With PBEsol, we obtain for tetragonal KRb2TeH (space group P4/mmm) (uniaxial [100] strain of +3%, laterally clamped) a strain energy of 2.947 meV atom⁻¹ and a uniaxial stress (tension positive) of 0.932 GPa.
With rev-vdW-DF2, we obtain for trigonal TiLi2N2 (space group P-3m1) (uniaxially strained by -1.2% along [1-100]) a strain energy of 1.530 meV atom⁻¹ and a uniaxial stress (tension positive) of -4.179 GPa.